Relaxed structures from a DFT study of InMe3 adsorbed on GaN(0001), with three Cl for every four top Ga atoms

They can include metastable forms and reference structures, such as a clean host or a free molecule. Learned potentials proposed many of the starting structures, and made any amorphous part.

A slab (C3Cl9Ga48H18InN48), relaxed in r2SCAN+rVV10 with the first 57 atoms held:
127
Lattice="11.0056 0 0 -5.5028 9.5311 0 0 0 33" pbc="T T F"
H 1.829 0.009 5
H -0.906 1.589 5
H 1.829 3.167 5
H 7.332 3.187 5
H 4.597 4.766 5
H 7.332 6.345 5
H 1.829 6.364 5
H -0.906 7.943 5
H 1.829 9.522 5
N 7.339 0.003 6.02
N 4.586 1.589 5.954
N 10.085 1.589 6.02
N 1.836 3.18 6.02
N 7.339 3.174 6.02
N -0.917 4.766 5.954
N 4.582 4.766 6.02
N -3.667 6.357 6.02
N 1.836 6.351 6.02
N -0.921 7.943 6.02
N 4.586 7.943 5.954
N -3.667 9.528 6.02
Ga 3.708 0.068 6.603
Ga 0.917 1.589 6.639
Ga 6.341 1.589 6.603
Ga 3.708 3.109 6.603
Ga -1.795 3.245 6.603
Ga 0.838 4.766 6.603
Ga 6.42 4.766 6.639
Ga -1.795 6.286 6.603
Ga 3.708 6.422 6.603
Ga 0.917 7.943 6.639
Ga 6.341 7.943 6.603
Ga 3.708 9.463 6.603
N 3.668 0 8.56
N 9.171 0 8.56
N 0.917 1.589 8.56
N 6.42 1.589 8.56
N -1.834 3.177 8.56
N 3.668 3.177 8.56
N 0.917 4.766 8.56
N 6.42 4.766 8.56
N -1.834 6.354 8.56
N 3.668 6.354 8.56
N -4.586 7.943 8.56
N 0.917 7.943 8.56
Ga 1.834 0 9.198
Ga 7.337 0 9.198
Ga -0.917 1.589 9.198
Ga 4.586 1.589 9.198
Ga 1.834 3.177 9.198
Ga 7.337 3.177 9.198
Ga -0.917 4.766 9.198
Ga 4.586 4.766 9.198
Ga -3.668 6.354 9.198
Ga 1.834 6.354 9.198
Ga -0.917 7.943 9.198
Ga 4.586 7.943 9.198
N 7.33 0.005 11.125
N -0.903 1.606 11.132
N 7.341 3.177 11.149
N 4.597 4.745 11.133
N 1.829 6.35 11.133
N -0.937 7.939 11.131
N 4.594 7.941 11.128
N 1.83 0.002 11.151
N 4.589 1.585 11.154
N 1.835 3.183 11.157
N -0.911 4.771 11.152
N 7.33 6.352 11.151
Ga 9.179 0.013 11.717
Ga 3.68 6.338 11.724
Ga 0.895 7.946 11.728
Ga 3.665 -0.001 11.81
Ga 0.924 1.591 11.81
Ga 6.422 1.593 11.804
Ga -1.829 3.188 11.811
Ga 3.671 3.169 11.812
Ga 0.911 4.768 11.817
Ga 6.424 4.76 11.815
Ga -1.841 6.347 11.816
Ga -4.583 7.943 11.807
N 9.179 0.018 13.639
N 3.688 6.332 13.649
N -1.817 3.189 13.745
N 0.885 7.949 13.652
N -1.845 9.522 13.749
N 0.925 1.604 13.757
N 6.445 1.56 13.772
N 3.675 3.162 13.764
N 6.418 4.746 13.754
N 0.934 4.807 13.804
N -1.855 6.351 13.754
N 6.38 7.948 13.778
Ga 1.874 6.424 14.244
Ga 4.524 7.946 14.256
Ga 1.864 9.481 14.256
Ga 1.829 0.005 14.45
Ga -0.919 1.593 14.36
Ga 4.592 1.563 14.441
Ga 1.842 3.189 14.395
Ga 7.358 3.171 14.434
Ga 4.593 4.755 14.397
Ga 7.319 6.345 14.435
Ga -0.938 7.934 14.388
Ga -0.942 4.782 14.514
Cl 2.746 7.952 16.062
Cl 9.921 1.161 16.477
C -0.822 4.725 16.489
Cl 4.331 5.117 16.511
Cl -0.498 7.819 16.51
Cl 4.735 1.541 16.574
Cl 1.852 3.131 16.635
Cl 7.413 3.161 16.582
Cl 7.262 6.394 16.581
Cl -3.622 9.475 16.585
H -0.83 3.658 16.714
H 0.118 5.254 16.653
H -1.662 5.252 16.927
H 2.402 5.98 18.335
In 0.468 4.164 18.687
H 0.921 6.813 18.863
C 1.567 5.953 19.032
H 9.441 2.458 19.1
H -0.022 1.582 19.194
C -0.551 2.484 19.497
H 1.941 5.968 20.055
H -0.573 2.562 20.583

A slab (C3Cl9Ga48H18InN48), relaxed in r2SCAN+rVV10 with the first 57 atoms held:
127
Lattice="11.0056 0 0 -5.5028 9.5311 0 0 0 33" pbc="T T F"
H 1.829 0.009 5
H -0.906 1.589 5
H 1.829 3.167 5
H 7.332 3.187 5
H 4.597 4.766 5
H 7.332 6.345 5
H 1.829 6.364 5
H -0.906 7.943 5
H 1.829 9.522 5
N 7.339 0.003 6.02
N 4.586 1.589 5.954
N 10.085 1.589 6.02
N 1.836 3.18 6.02
N 7.339 3.174 6.02
N -0.917 4.766 5.954
N 4.582 4.766 6.02
N -3.667 6.357 6.02
N 1.836 6.351 6.02
N -0.921 7.943 6.02
N 4.586 7.943 5.954
N -3.667 9.528 6.02
Ga 3.708 0.068 6.603
Ga 0.917 1.589 6.639
Ga 6.341 1.589 6.603
Ga 3.708 3.109 6.603
Ga -1.795 3.245 6.603
Ga 0.838 4.766 6.603
Ga 6.42 4.766 6.639
Ga -1.795 6.286 6.603
Ga 3.708 6.422 6.603
Ga 0.917 7.943 6.639
Ga 6.341 7.943 6.603
Ga 3.708 9.463 6.603
N 3.668 0 8.56
N 9.171 0 8.56
N 0.917 1.589 8.56
N 6.42 1.589 8.56
N -1.834 3.177 8.56
N 3.668 3.177 8.56
N 0.917 4.766 8.56
N 6.42 4.766 8.56
N -1.834 6.354 8.56
N 3.668 6.354 8.56
N -4.586 7.943 8.56
N 0.917 7.943 8.56
Ga 1.834 0 9.198
Ga 7.337 0 9.198
Ga -0.917 1.589 9.198
Ga 4.586 1.589 9.198
Ga 1.834 3.177 9.198
Ga 7.337 3.177 9.198
Ga -0.917 4.766 9.198
Ga 4.586 4.766 9.198
Ga -3.668 6.354 9.198
Ga 1.834 6.354 9.198
Ga -0.917 7.943 9.198
Ga 4.586 7.943 9.198
N 1.831 0.005 11.145
N 7.328 0.007 11.13
N -0.907 1.608 11.134
N 4.597 4.745 11.133
N 1.829 6.352 11.131
N -0.936 7.94 11.131
N 4.592 7.941 11.125
N 4.593 1.584 11.158
N 1.835 3.185 11.152
N 7.341 3.174 11.156
N -0.912 4.769 11.151
N 7.33 6.349 11.153
Ga 9.178 0.013 11.716
Ga 3.677 6.337 11.724
Ga 0.896 7.944 11.733
Ga 3.664 0 11.81
Ga 0.924 1.596 11.807
Ga 6.423 1.591 11.815
Ga -1.829 3.192 11.818
Ga 3.668 3.169 11.813
Ga 0.913 4.769 11.818
Ga 6.42 4.756 11.813
Ga -1.836 6.347 11.813
Ga -4.584 7.948 11.791
N 9.182 0.012 13.637
N 3.688 6.329 13.649
N 0.922 1.606 13.743
N -1.847 6.35 13.749
N 0.886 7.949 13.656
N -1.848 9.524 13.75
N 6.453 1.562 13.806
N -1.816 3.198 13.767
N 3.676 3.162 13.755
N 6.418 4.739 13.762
N 0.936 4.81 13.789
N 6.382 7.953 13.755
Ga 4.53 7.939 14.241
Ga 1.873 6.417 14.261
Ga 1.873 9.469 14.271
Ga 1.823 0.013 14.441
Ga -0.909 1.59 14.352
Ga 4.577 1.569 14.443
Ga 1.844 3.187 14.434
Ga 7.368 3.177 14.42
Ga 4.582 4.75 14.407
Ga 7.322 6.355 14.387
Ga -0.938 7.938 14.388
Ga -0.906 4.797 14.528
Cl 2.722 7.922 16.066
Cl 9.774 1.18 16.457
C -0.928 4.736 16.512
Cl 4.308 5.093 16.518
Cl 7.196 6.445 16.528
Cl -0.54 7.825 16.517
Cl 4.646 1.543 16.58
Cl 1.705 3.238 16.581
Cl -3.738 9.524 16.577
Cl 7.265 3.174 16.67
H -0.935 3.661 16.701
H -1.832 5.303 16.746
H -0.04 5.2 16.924
In -2.147 3.99 18.7
H -0.043 2.287 18.827
H 6.703 5.532 19.199
H -2.853 6.555 19.208
H 9.497 1.448 19.37
C -0.947 2.379 19.425
C 7.736 5.604 19.535
H -0.695 2.594 20.464
H 7.786 5.525 20.621

A slab (C3Cl9Ga48H18InN48), relaxed in r2SCAN+rVV10 with the first 57 atoms held:
127
Lattice="11.0056 0 0 -5.5028 9.5311 0 0 0 33" pbc="T T F"
H 1.829 0.009 5
H -0.906 1.589 5
H 1.829 3.167 5
H 7.332 3.187 5
H 4.597 4.766 5
H 7.332 6.345 5
H 1.829 6.364 5
H -0.906 7.943 5
H 1.829 9.522 5
N 7.339 0.003 6.02
N 4.586 1.589 5.954
N 10.085 1.589 6.02
N 1.836 3.18 6.02
N 7.339 3.174 6.02
N -0.917 4.766 5.954
N 4.582 4.766 6.02
N -3.667 6.357 6.02
N 1.836 6.351 6.02
N -0.921 7.943 6.02
N 4.586 7.943 5.954
N -3.667 9.528 6.02
Ga 3.708 0.068 6.603
Ga 0.917 1.589 6.639
Ga 6.341 1.589 6.603
Ga 3.708 3.109 6.603
Ga -1.795 3.245 6.603
Ga 0.838 4.766 6.603
Ga 6.42 4.766 6.639
Ga -1.795 6.286 6.603
Ga 3.708 6.422 6.603
Ga 0.917 7.943 6.639
Ga 6.341 7.943 6.603
Ga 3.708 9.463 6.603
N 3.668 0 8.56
N 9.171 0 8.56
N 0.917 1.589 8.56
N 6.42 1.589 8.56
N -1.834 3.177 8.56
N 3.668 3.177 8.56
N 0.917 4.766 8.56
N 6.42 4.766 8.56
N -1.834 6.354 8.56
N 3.668 6.354 8.56
N -4.586 7.943 8.56
N 0.917 7.943 8.56
Ga 1.834 0 9.198
Ga 7.337 0 9.198
Ga -0.917 1.589 9.198
Ga 4.586 1.589 9.198
Ga 1.834 3.177 9.198
Ga 7.337 3.177 9.198
Ga -0.917 4.766 9.198
Ga 4.586 4.766 9.198
Ga -3.668 6.354 9.198
Ga 1.834 6.354 9.198
Ga -0.917 7.943 9.198
Ga 4.586 7.943 9.198
N 1.844 0.002 11.145
N 7.311 0.017 11.129
N 4.575 1.579 11.144
N 10.085 1.579 11.145
N 1.828 3.185 11.145
N 7.363 3.198 11.147
N 4.591 4.732 11.147
N -0.904 4.762 11.144
N 1.862 6.368 11.129
N 7.306 6.367 11.148
N -0.919 7.912 11.129
N 4.582 7.957 11.144
Ga 9.137 0 11.781
Ga 0.917 1.589 11.78
Ga 6.41 1.626 11.774
Ga -1.803 3.178 11.818
Ga 3.653 3.15 11.818
Ga 0.935 4.796 11.781
Ga 6.42 4.766 11.813
Ga -1.861 6.327 11.774
Ga 3.706 6.344 11.774
Ga 0.917 7.943 11.755
Ga -4.602 7.969 11.819
Ga -1.817 9.501 11.781
N 9.063 0.012 13.727
N 0.917 1.589 13.707
N 6.391 1.676 13.703
N 0.982 4.854 13.727
N -1.895 6.287 13.703
N 3.758 6.335 13.703
N 0.917 7.943 13.682
N -1.791 9.431 13.727
N 3.627 3.106 13.788
N -1.752 3.178 13.788
N 6.42 4.766 13.763
N -4.628 8.014 13.79
Ga 7.223 0.041 14.338
Ga 1.927 6.433 14.337
Ga -0.895 7.824 14.338
Ga 1.871 0.045 14.394
Ga 4.567 1.502 14.447
Ga 10.109 1.535 14.394
Ga 1.777 3.187 14.394
Ga 7.383 3.205 14.399
Ga 4.588 4.712 14.399
Ga -0.833 4.795 14.446
Ga 7.29 6.38 14.4
Ga 4.518 8.001 14.449
Cl 10.457 0.305 16.295
Cl 6.009 0.352 16.262
Cl 2.766 0.966 16.293
Cl 0.535 3.504 16.294
Cl -0.555 6.617 16.262
Cl 2.806 7.331 16.261
Cl 7.839 3.253 16.526
Cl 4.407 4.294 16.527
Cl 7.025 6.744 16.528
H 5.803 2.165 18.704
H -2.029 5.449 18.678
H 4.548 6.611 18.675
H 4.334 2.926 19.349
H -1.964 3.829 19.402
In 6.425 4.745 19.392
H 5.922 7.468 19.404
C 5.411 2.823 19.481
C -2.408 4.822 19.486
C 5.279 6.591 19.484
H 5.599 2.348 20.446
H -2.091 5.268 20.432
H 4.734 6.644 20.429

A slab (C3Cl9Ga48H18InN48), relaxed in r2SCAN+rVV10 with the first 57 atoms held:
127
Lattice="11.0056 0 0 -5.5028 9.5311 0 0 0 33" pbc="T T F"
H 1.829 0.009 5
H -0.906 1.589 5
H 1.829 3.167 5
H 7.332 3.187 5
H 4.597 4.766 5
H 7.332 6.345 5
H 1.829 6.364 5
H -0.906 7.943 5
H 1.829 9.522 5
N 7.339 0.003 6.02
N 4.586 1.589 5.954
N 10.085 1.589 6.02
N 1.836 3.18 6.02
N 7.339 3.174 6.02
N -0.917 4.766 5.954
N 4.582 4.766 6.02
N -3.667 6.357 6.02
N 1.836 6.351 6.02
N -0.921 7.943 6.02
N 4.586 7.943 5.954
N -3.667 9.528 6.02
Ga 3.708 0.068 6.603
Ga 0.917 1.589 6.639
Ga 6.341 1.589 6.603
Ga 3.708 3.109 6.603
Ga -1.795 3.245 6.603
Ga 0.838 4.766 6.603
Ga 6.42 4.766 6.639
Ga -1.795 6.286 6.603
Ga 3.708 6.422 6.603
Ga 0.917 7.943 6.639
Ga 6.341 7.943 6.603
Ga 3.708 9.463 6.603
N 3.668 0 8.56
N 9.171 0 8.56
N 0.917 1.589 8.56
N 6.42 1.589 8.56
N -1.834 3.177 8.56
N 3.668 3.177 8.56
N 0.917 4.766 8.56
N 6.42 4.766 8.56
N -1.834 6.354 8.56
N 3.668 6.354 8.56
N -4.586 7.943 8.56
N 0.917 7.943 8.56
Ga 1.834 0 9.198
Ga 7.337 0 9.198
Ga -0.917 1.589 9.198
Ga 4.586 1.589 9.198
Ga 1.834 3.177 9.198
Ga 7.337 3.177 9.198
Ga -0.917 4.766 9.198
Ga 4.586 4.766 9.198
Ga -3.668 6.354 9.198
Ga 1.834 6.354 9.198
Ga -0.917 7.943 9.198
Ga 4.586 7.943 9.198
N 1.848 0.008 11.127
N 7.3 0.015 11.138
N 4.58 1.595 11.148
N 10.086 1.572 11.128
N 1.818 3.184 11.125
N -0.919 4.757 11.146
N 4.589 4.764 11.149
N 1.866 6.38 11.141
N -0.908 7.904 11.144
N 4.595 7.949 11.145
N 7.335 3.175 11.153
N -3.669 6.353 11.152
Ga 0.915 1.588 11.757
Ga 6.402 1.601 11.839
Ga 3.645 3.183 11.774
Ga 9.176 3.156 11.778
Ga 0.929 4.799 11.75
Ga 6.422 4.764 11.813
Ga -1.841 6.328 11.823
Ga 3.7 6.361 11.816
Ga 0.924 7.949 11.822
Ga -4.571 7.96 11.781
Ga -1.812 9.506 11.752
Ga 3.627 9.525 11.763
N 0.914 1.588 13.694
N 9.195 3.11 13.727
N 3.584 3.196 13.719
N 0.949 4.836 13.671
N 6.423 4.767 13.749
N -4.537 8.002 13.73
N -1.788 9.471 13.675
N 3.581 9.522 13.681
N 6.349 1.633 13.818
N -1.844 6.271 13.808
N 3.757 6.384 13.793
N 0.927 7.947 13.753
Ga 1.901 0.053 14.341
Ga 10.096 1.5 14.328
Ga 4.478 1.602 14.335
Ga 1.748 3.207 14.342
Ga -0.861 4.677 14.345
Ga 4.633 8.035 14.341
Ga 7.347 3.195 14.423
Ga 4.598 4.739 14.431
Ga 1.884 6.394 14.404
Ga 7.309 6.359 14.435
Ga -0.895 7.887 14.405
Ga 7.283 0.011 14.544
Cl 10.533 0.056 16.206
Cl 2.883 1.15 16.196
Cl 0.271 3.541 16.194
C 7.169 0.215 16.492
Cl 7.95 3.485 16.505
Cl 4.647 3.942 16.463
Cl 2.225 6.337 16.532
Cl 6.707 6.682 16.497
Cl -0.972 7.685 16.551
H 6.21 0.689 16.725
H 7.974 0.869 16.825
H 1.718 8.779 16.989
H 9.463 2.101 18.746
H 5.137 2.309 18.842
H 4.627 0.595 18.881
H 9.922 0.482 19.346
C 5.217 1.364 19.379
In 7.242 0.678 19.463
C 9.278 1.345 19.509
Cl 1.716 7.837 19.811
H 4.834 1.498 20.391
H 9.502 1.776 20.485

The free adsorbate (C3H9In), relaxed in r2SCAN+rVV10:
13
C3H9In
In 0.004 0.002 0.015
C -0.901 0.32 -1.931
H -1.036 -0.625 -2.459
H -1.889 0.768 -1.799
H -0.305 0.992 -2.548
C 1.449 1.43 0.773
H 1.04 2.44 0.726
H 2.345 1.411 0.149
H 1.737 1.213 1.801
C -0.545 -1.748 1.172
H -0.378 -1.593 2.237
H -1.589 -2.015 1.009
H 0.067 -2.595 0.854
